r2SCAN+rVV10 predicts that the (0001) surface of CdPdO3 (R-3) has an ionisation energy of 5.86 eV.
HSE06 hybrid DFT gives TaOI3 (C2/m) a calculated band gap of 1.77 eV.
r2SCAN meta-GGA gives Ga$_{3}$Mg$_{5}$ (I4/mcm) an average volume per atom of 19.7 Å³ per atom.
r2SCAN meta-GGA predicts that YOF (P2/c) (temperature: 300) has a r2SCAN-BTE orientationally averaged lattice thermal conductivity at 300 K in the isotopically pure limit of 2.42 W/m-K, a fractional four-phonon contribution to the inverse lifetime of heat-carrying phonons at 300 K from Boltzmann transport theory at the r2SCAN level of 8.3 % and a phonon mean-free-path at a normalised accumulated thermal conductivity of 0.5 at 300 K (Peierls–Boltzmann equation, r²SCAN) of 21.8 nm.